{"compound": "TiVMo₆", "space_group": "P4/mmm", "system": "Zr_V defect, 1 out of 4", "method": "r2SCAN", "energy of substitution [eV]": 0.8}
{"compound": "Zr3IrNi2Zn3", "space_group": "P-62m", "system": "Co substituting for Ni, 1 in 6", "method": "optB88-vdW", "remark": "doubtful: it includes the strain energy of another functional's geometry", "energy of substitution [eV]": 0.2}
{"compound": "Na₂LiTaS₄", "space_group": "P4̄2m", "system": "W_Ta defect, 1 out of 4", "method": "LDA", "remark": "doubtful: it includes the strain energy of another functional's geometry", "energy of substitution [eV]": 2.5}
{"compound": "antiperovskite Ba3SnO", "space_group": "Pm-3m", "system": "P substituting for O, 1 in 8", "method": "HSE06", "remark": "doubtful", "energy of substitution [eV]": 4.5}
{"compound": "rhombohedral BaBiO₃", "space_group": "R3̄", "system": "Zr_Ba defect, 1 out of 8", "method": "PET-OMat-S (machine-learned potential)", "energy of substitution [eV]": -2.0}
{"compound": "Cu₂Al₃", "space_group": "P3̄m1", "system": "Sc_Cu defect, 1 out of 18", "method": "SevenNet-0 (machine-learned potential)", "energy of substitution [eV]": 0.6}
{"compound": "Al2SiO5", "space_group": "Pnnm", "system": "Cu substituting for Si, 1 in 4", "method": "r2SCAN", "energy of substitution [eV]": 10.1}
{"compound": "In₄Ga₃As₇", "space_group": "Cm", "system": "Hg_In defect (site 3 of 4), 1 out of 12", "method": "LDA", "remark": "doubtful: it includes the strain energy of another functional's geometry", "energy of substitution [eV]": 1.0}
{"compound": "In₂AlPSb₂", "space_group": "I4̄m2", "system": "Ge_Al defect, 1 out of 5", "method": "r2SCAN+rVV10", "remark": "doubtful", "energy of substitution [eV]": 1.3}
{"compound": "Ti₄Zr₂C₅", "space_group": "C2/m", "system": "Na_Zr defect, 1 out of 6", "method": "PBEsol", "energy of substitution [eV]": 4.4}
{"compound": "Ni₂AgIn", "space_group": "P3̄m1", "system": "Sn_In defect (6-fold site), 1 out of 9", "method": "r2SCAN+rVV10", "energy of substitution [eV]": -0.4}
{"compound": "In₃Al₃As₄Sb₂", "space_group": "P2", "system": "Zn_In defect (next to 2 As and 2 Sb), 1 out of 6", "method": "rVV10", "remark": "doubtful: it includes the strain energy of another functional's geometry", "energy of substitution [eV]": 0.3}
{"compound": "Ta₂Co", "space_group": "I4/mcm", "system": "Ni_Co defect, 1 out of 8", "method": "r2SCAN", "energy of substitution [eV]": -0.2}
{"compound": "NbSnS₃Se", "space_group": "P3m1", "system": "Bi_Sn defect (next to 6 S), 1 out of 6", "method": "HSE06+D3(BJ)", "remark": "doubtful: it includes the strain energy of another functional's geometry", "energy of substitution [eV]": 2.0}
{"compound": "NaHf2N3", "space_group": "P-3m1", "system": "Ag substituting for Na, 1 in 4", "method": "LDA", "energy of substitution [eV]": 2.4}
{"compound": "HfNbTi₂O₈", "space_group": "Pmm2", "system": "N_O defect (site 8 of 8), 1 out of 16", "method": "r2SCAN", "energy of substitution [eV]": 3.0}
{"compound": "BaNi₄O₈", "space_group": "R3̄m", "system": "Be_O defect (site 1 of 2), 1 out of 16", "method": "PBEsol", "remark": "doubtful: the cell isn't fully relaxed", "energy of substitution [eV]": -0.3}
{"compound": "δ-Cr", "system": "Be_Cr defect (12-fold site), 1 out of 32", "method": "PBEsol", "energy of substitution [eV]": 0.0}
{"compound": "Ca₄IrO₆", "space_group": "R3̄c", "system": "La_Ca defect (8-fold site), 1 out of 16", "method": "PET-OMat-S (machine-learned potential)", "energy of substitution [eV]": -1.9}
{"compound": "Ti2Rh", "space_group": "I4/mmm", "system": "Na substituting for Rh, 1 in 9", "method": "optPBE-vdW", "energy of substitution [eV]": 4.0}
{"compound": "Hf2TiTe6", "space_group": "P-3m1", "system": "Se substituting for Te (site 1 of 3), 1 in 24", "method": "MACE-MPA-0 (machine-learned potential)", "remark": "doubtful: it includes the strain energy of another functional's geometry", "energy of substitution [eV]": -0.8}
{"compound": "Rh2O3(II)-type Al₂O₃", "system": "As_Al defect, 1 out of 16", "method": "r2SCAN+rVV10", "remark": "doubtful: it includes the strain energy of another functional's geometry", "energy of substitution [eV]": 7.2}
{"compound": "rock-salt NbC", "space_group": "Fm-3m", "system": "Cl substituting for C, 1 in 16", "method": "PET-MAD-S 1.6 (machine-learned potential)", "energy of substitution [eV]": 1.1}
{"compound": "Cs₃GaP₂", "space_group": "P2₁/c", "system": "Cd_Ga defect (site 1 of 2), 1 out of 8", "method": "revTPSS", "remark": "doubtful: it includes the strain energy of another functional's geometry", "energy of substitution [eV]": 1.4}
{"compound": "Hf₃Zr₃RhSb₂", "space_group": "P31m", "system": "Ta_Hf defect, 1 out of 9", "method": "PET-OMat-S (machine-learned potential)", "energy of substitution [eV]": 0.7}
{"compound": "TaIrSi", "space_group": "Pnma", "system": "Zr_Ta defect, 1 out of 8", "method": "HSE06", "energy of substitution [eV]": -0.9}
{"compound": "TiO2-II", "space_group": "Pbcn", "system": "Lu substituting for Ti, 1 in 16", "method": "HSE06", "remark": "doubtful: it includes the strain energy of another functional's geometry", "energy of substitution [eV]": 2.7}
{"compound": "Hg₂Zn₄S₃Se₃", "space_group": "P1", "system": "Cd_Zn defect (site 2 of 4), 1 out of 8", "method": "N12", "remark": "doubtful: it includes the strain energy of another functional's geometry", "energy of substitution [eV]": 0.3}
{"compound": "A15 Mo₃Ge", "system": "Zn_Ge defect, 1 out of 8", "method": "PBEsol", "energy of substitution [eV]": 0.5}
{"compound": "Hf₃Ge₃N₈", "space_group": "C2", "system": "Si_Ge defect (site 1 of 2), 1 out of 6", "method": "WC", "remark": "doubtful: it includes the strain energy of another functional's geometry", "energy of substitution [eV]": -2.0}
{"compound": "Ca₂NbNi₃As₄", "space_group": "C222", "system": "P_As defect (site 3 of 3), 1 out of 12", "method": "PBEsol", "energy of substitution [eV]": -0.5}
{"compound": "antifluorite Mg₂Si", "system": "Cr_Mg defect, 1 out of 32", "method": "HSE06", "remark": "doubtful: it includes the strain energy of another functional's geometry", "energy of substitution [eV]": 0.9}